Computed values

formula & system & theory & remark & result \\
\hline
amorphous SiOCN with 11 at.% H (Si40O40N18C10H14 model) & one H2 molecule & PBE0-D3(BJ) on r²SCAN+rVV10 geometries & not checked against measurements; the glass is a bond-switching model & solution energy at the lowest site (from the free gas, negative if bound, median over 5 cells) -0.16 eV \\
amorphous phase of Si3N4 & one Ar atom & PBE0-D3(BJ) on r²SCAN+rVV10 geometries & not checked against measurements; a learned potential made the glass & solution energy at the lowest site (from the free gas, negative if bound, median over 5 cells) 1.06 eV \\
CH2-bridged OSG (SiCOH) with CH2 at 25% of the bridging sites (modeled as Si32C16O48H32) & one Ne atom & r²SCAN+rVV10 & not checked against measurements; the glass is a bond-switching model & solution energy at the lowest site (from the free gas, negative if bound, median over 5 cells) -0.14 eV; solution energy at the lowest site with zero-point energy (from the free gas, negative if bound, median over 5 cells) -0.13 eV \\
carbon-doped oxide (SiCOH) with one CH3 per Si (amorphous Si22C22O33H66 model) & one Xe atom & r²SCAN on r²SCAN+rVV10 geometries & not checked against measurements; the glass is a bond-switching model & solution energy at the lowest site (from the free gas, negative if bound, median over 5 cells) 0.15 eV \\